At the r²SCAN level, phosphorus on the indium site in zinc-blende indium(III) phosphide (charge 0, C3v symmetry, local vibrational mode: the 2nd highest of 6, mostly of atoms other than the defect's P, 2-fold degenerate, in a phonon gap) shows a fraction of the mode's kinetic energy on one P atom 2.26 Å from the defect P (largest among 3 such atoms) of 0.27, a mode kinetic energy fraction on the 2nd largest contributor of the 3 P neighbors 2.26 Å from the defect's P of 0.25 and a mode kinetic energy fraction on the 3rd largest contributor of the 3 P neighbours 2.26 Å from the defect's P of 0.17.
At the r²SCAN level, a complex of a lithium-on-gallium substitution and a boron-on-gallium substitution in wurtzite gallium(III) nitride (charge -2, C1 symmetry, local vibrational mode: the 7th highest of 8 found about its light atoms, in a phonon gap) (remark: further local modes may be missing) shows a fraction of the mode's kinetic energy on one N atom 1.72 Å from the defect B atom of 0.21, a fraction of the mode's kinetic energy localized on the defect's B atom of 0.21, a fraction of the mode's kinetic energy on one N atom 1.70 Å from the defect B atom of 0.18, a fraction of the mode's kinetic energy on one N atom 1.69 Å from the defect B atom of 0.13, a fraction of the mode's kinetic energy on one N atom 1.55 Å from the defect B atom of 0.06 and a vibration angle of the defect's B atom with respect to the c-axis of 35 °.
At the r²SCAN level, a complex of a rhenium-on-molybdenum substitution and a carbon-on-sulfur substitution in 2H-molybdenum(IV) sulfide (2H polytype, at the measured lattice, charge 0, Cs symmetry, local vibrational mode: the 3rd highest of 3) shows a fraction of the mode's kinetic energy localized on the defect's C atom of 0.90, a kinetic energy fraction of the mode localized on the larger contributor of the 2 Mo neighbors at 2.05 Å from the defect C of 0.03, a mode KE fraction on one Mo at 2.05 Å from defect C (lower of 2 values) of 0.03 and a vibration angle of the defect's C atom with respect to the c-axis of 40 °.
At the r²SCAN level, a complex of substitutional nitrogen and substitutional aluminum in diamond-cubic germanium (Fd-3m, no. 227) (at the measured lattice, charge -2, Cs symmetry, local vibrational mode: the 2nd highest of 5) (remark: the cell may be too small) shows a fraction of the mode's kinetic energy localized on the defect's N atom of 0.91, a kinetic energy fraction of the mode localized on the larger contributor of the 2 Ge neighbors at 1.92 Å from the defect N of 0.04, a mode KE fraction on one Ge at 1.92 Å from defect N (lower of 2 values) of 0.04 and an angle between ⟨110⟩ and the displacement of the defect N atom of 0 °.
According to r²SCAN, a complex of the hydrogen interstitial and a germanium-on-yttrium substitution in cubic yttrium(III) oxide (Ia-3, no. 206) (charge 0, C1 symmetry, local vibrational mode: the 2nd highest of 3, a bend or wag of H across its bond to O) has a fraction of the mode's kinetic energy localized on the defect's H atom of 0.96, a fraction of the mode's kinetic energy on one O atom 1.00 Å from the defect H atom of 0.03 and an angle between ⟨110⟩ and the displacement of the defect H atom of 16 °.
At the r²SCAN level, B on Mg's site next to a vacancy of O in MgO (Fm-3m) (charge +1, Cs symmetry, local vibrational mode: the highest of 2, an asymmetric O-B-O stretch) shows a fraction of the mode's kinetic energy localized on the defect's B atom of 0.67, a kinetic energy distribution (KED) fraction for the more strongly contributing of 2 O atoms located 1.43 Å from the defect B of 0.14, a proportion of the vibrational mode's kinetic energy carried by an O neighbour 1.43 Å away from the B of the defect (lesser share of 2 such neighbours) of 0.13 and an angle between ⟨110⟩ and the displacement of the defect B atom of 0 °.
At the r²SCAN level, a complex of the hydrogen interstitial and an oxygen-site vacancy in hexagonal lanthanum(III) oxide (P-3m1, no. 164) (charge +1, at a 6-fold site of O, D3d symmetry, local vibrational mode: the highest of 2) (remark: the H fills the vacancy) shows a fraction of the mode's kinetic energy localized on the defect's H atom of 0.95 and a vibration angle of the defect's H atom with respect to the c-axis of 1 °.
At the r²SCAN level, a beryllium-on-gallium substitution in CuAu-I ordered In0.5Ga0.5As (In and Ga in alternate (001) planes (the real alloy is mostly random), charge -1, D2d symmetry, local vibrational mode: the highest of 2, 2-fold degenerate) shows a fraction of the mode's kinetic energy localized on the defect's Be atom of 0.93.
At the r²SCAN level, a complex of a silicon-on-gallium substitution and a nitrogen-on-arsenic substitution in cubic gallium(III) arsenide (charge -1, Cs symmetry, local vibrational mode: the 5th highest of 5) (remark: may lie within the host's longitudinal optical band) shows a fraction of the mode's kinetic energy localized on the defect's Si atom of 0.64, a kinetic energy distribution (KED) fraction for the more strongly contributing of 2 As atoms located 2.59 Å from the defect Si of 0.05, a proportion of the vibrational mode's kinetic energy carried by an As neighbour 2.59 Å away from the Si of the defect (lesser share of 2 such neighbours) of 0.05, a kinetic energy fraction of the mode localized on the larger contributor of the 2 Ga neighbors at 1.97 Å from the defect N of 0.02, a mode KE fraction on one Ga at 1.97 Å from defect N (lower of 2 values) of 0.02 and an angle between ⟨110⟩ and the displacement of the defect Si atom of 0 °.
According to r²SCAN, Cl on Se's site next to O on Se's site in 2H-WSe2 (P63/mmc) (2H polytype, at the measured lattice, charge 0, Cs symmetry, local vibrational mode: the 4th highest of 4, in a phonon gap) has a fraction of the mode's kinetic energy localized on the defect's Cl atom of 0.37, a kinetic energy fraction of the mode localized on the larger contributor of the 2 W neighbors at 2.06 Å from the defect O of 0.13, a mode KE fraction on one W at 2.06 Å from defect O (lower of 2 values) of 0.12, a fraction of the mode's kinetic energy on a W atom 2.03 Å from the defect's O atom of 0.08 and a vibration angle of the defect's Cl atom with respect to the c-axis of 68 °.
According to r²SCAN, Si on Zr's site next to Si on Zr's site in monoclinic ZrO2 (P21/c) (charge 0, C1 symmetry, local vibrational mode: the 3rd highest of 3) has a fraction of the mode's kinetic energy on one O atom 1.67 Å from the defect Si atom of 0.44, a kinetic energy distribution (KED) fraction for the more strongly contributing of 2 O atoms located 1.65 Å from the defect Si of 0.29, a fractional contribution to the mode's kinetic energy from the defect silicon atom whose nearest oxygen neighbour is closer of 0.12, a proportion of the vibrational mode's kinetic energy carried by an O neighbour 1.65 Å away from the Si of the defect (lesser share of 2 such neighbours) of 0.05 and a fraction of the mode's kinetic energy on one O atom 1.76 Å from the defect Si atom of 0.03.
According to r²SCAN, C on Si's site next to Mg on Si's site in 4H-SiC (P63mc) (4H polytype, charge -2, C1 symmetry, local vibrational mode: the 3rd highest of 4, mostly of atoms other than the defect's C, in a phonon gap) has a fraction of the mode's kinetic energy on one C atom 1.59 Å from the defect C atom of 0.31, a fraction of the mode's kinetic energy on one C atom 1.70 Å from the defect C atom of 0.10, a fraction of the mode's kinetic energy on one C atom 1.66 Å from the defect C atom of 0.10, a fraction of the mode's kinetic energy on one C atom 1.71 Å from the defect C atom of 0.09, a fraction of the mode's kinetic energy localized on the defect's C atom of 0.07 and a fraction of the mode's kinetic energy on a nearby Mg atom of 0.02.
According to r²SCAN, a complex of a silicon-on-hafnium substitution and a nitrogen-on-oxygen substitution in ordered Hf0.5Zr0.5O2 (Pc, no. 7) (polar orthorhombic phase, Hf and Zr in alternate (001) planes, charge +2, at a 4-fold site of O, C1 symmetry, local vibrational mode: the 2nd highest of 4) has a fraction of the mode's kinetic energy localized on the defect's Si atom of 0.39, a fraction of the mode's kinetic energy on one O atom 1.64 Å from the defect Si atom of 0.36 and a fraction of the mode's kinetic energy on one O atom 1.66 Å from the defect Si atom of 0.15.
According to r²SCAN, a complex of an oxygen interstitial and a silicon-on-hafnium substitution in polar orthorhombic hafnium dioxide (Pca21, no. 29) (charge +2, at a 3-fold site of O, C1 symmetry, local vibrational mode: the 2nd highest of 4) has a kinetic energy distribution (KED) fraction for the more strongly contributing of 2 O atoms located 1.66 Å from the defect Si of 0.40, a fraction of the mode's kinetic energy localized on the defect's Si atom of 0.34 and a proportion of the vibrational mode's kinetic energy carried by an O neighbour 1.66 Å away from the Si of the defect (lesser share of 2 such neighbours) of 0.16.
According to r²SCAN, Ge on Al's site next to interstitial N in wurtzite AlN (P63mc) (charge +1, Cs symmetry, local vibrational mode: the only one, mainly a stretch of N-N) has a fraction of the mode's kinetic energy on one N atom 1.35 Å from the defect N atom of 0.51, a fraction of the mode's kinetic energy localized on the defect's N atom of 0.48 and a vibration angle of the defect's N atom with respect to the c-axis of 46 °.
According to r²SCAN, a nitrogen-on-sulfur substitution in 2H-tungsten disulphide (2H polytype, at the measured lattice, charge -1, C3v symmetry, local vibrational mode: the 3rd highest of 3, mostly of atoms other than the defect's N, in a phonon gap) has a kinetic energy fraction of the mode localised on the largest contributor of the 3 W neighbours at 2.02 Å from the defect N of 0.29, a kinetic energy fraction of the mode localized on the 2nd largest contributor of the 3 W neighbors at 2.02 Å from the defect N of 0.28 and a mode KE fraction on one W at 2.02 Å from defect N (3rd highest of 3 values) of 0.26.